{"formula": "Mo3Si", "sg": "Pm-3n", "case": "Na hopping between interstitial positions", "xc": "RPBE on r2SCAN geometries", "remark": "not checked against measurements", "migration barrier in all three dimensions [eV]": 0.51, "formation energy of the highest transition state for Na migration, referenced to bulk Na [eV]": 9.94}
{"formula": "HfN", "sg": "Fm-3m", "case": "vacancy-mediated migration of Os, on the Hf sublattice, in a pair with one Hf vacancy", "xc": "r2SCAN meta-GGA", "remark": "not checked against measurements; activation energies built on it missed their lab check", "migration barrier in all three dimensions [eV]": 2.58, "highest transition-state energy among the impurity hops, referenced to the ground-state impurity–vacancy complex [eV]": 2.58}
{"formula": "diffusion of the interstitial H along the Σ5 (310)[001] symmetric tilt grain boundary in fluorite CoSi2", "xc": "r2SCAN meta-GGA", "remark": "not checked against measurements", "diffusion barrier along [001] [eV]": 0.89, "diffusion barrier along [1-30] [eV]": 1.15, "migration barrier along the easiest direction, referenced to bulk [eV]": 0.68, "migration barrier in the easiest direction minus the bulk's, plus the segregation energy [eV]": -0.15}
{"formula": "3C-SiC", "case": "Pd hopping between interstitial positions, path: the lowest for long-range travel, charge +1", "xc": "r2SCAN meta-GGA", "remark": "not checked against measurements", "diffusion barrier [eV]": 1.50, "migration volume (positive if pressure raises the barrier) [Å^3]": 0.5, "minimum ∂Em/∂ε_biax over orientations, (001) plane, tensile strain positive [meV/%]": -57, "strain derivative of the migration barrier for biaxial strain in the (001) plane (tensile positive), maximum over orientations [meV/%]": 71, "smallest signed change in migration barrier per unit tensile strain over all orientations, uniaxial stress along [110] [meV/%]": -118, "largest (most positive) strain coefficient of the migration energy among orientations, under uniaxial tension along [110] [meV/%]": 84}